First-principles data

crystal; case; theory; remark; isotropic ⁶⁷Zn hyperfine coupling [MHz]; principal ⁶⁷Zn hyperfine value (smallest in size) [MHz]; principal ⁶⁷Zn hyperfine value (middle in size) [MHz]; principal ⁶⁷Zn hyperfine value (largest in size) [MHz]
amorphous oxide of Ga and Zn in the atomic ratio 1:2; "Zn atom (neighbours O at 1.91, 1.95, 1.96 and 2.13 Å; nearest metal Zn at 2.82 Å; 4.65 Å from the defect) at an O vacancy (charge +1; the missing O was bonded to 1 Ga and 2 Zn; nearest metals Ga at 1.6 Å, Zn at 1.9 Å, Zn at 2.1 Å, Ga at 2.9 Å and Zn at 3.4 Å)"; LAK on r²SCAN geometries; "not checked against measurements; a learned potential made the glass; the isotropic part lacks core polarization; this form is never the stable one in HSE06"; 9.1; 8.4; 8.8; 10.1